Calculated properties

bilayer of BiTeI (I-Bi-Te from the bottom) on BiTeI (Te-Bi-I from the bottom) with its upper layer shifted 5/6 of the cell's long diagonal from AbC CaB stacking, sites lettered from the bottom, anions in capitals, AbC AbC is at 1/3
functional: r2SCAN+rVV10
remark: not checked against measurements
energy difference ΔE from the AbC AbC configuration: 50.46 meV per unit cell
vertical separation between the closest atomic planes of neighboring layers: 3.779 Å

SnSSe (S-Sn-Se upward) on HfSe2, AbC CaB stacked heterobilayer, sites lettered from the bottom, anions in capitals, strained to a common lattice
functional: LDA
remark: not checked against measurements; rough, as the gap is nearly or fully closed
energy difference ΔE from the AbC AbC configuration: 91.85 meV per unit cell
vertical separation between the closest atomic planes of neighboring layers: 3.547 Å
electrostatic potential of the top vacuum region relative to the bottom one: 276.0 mV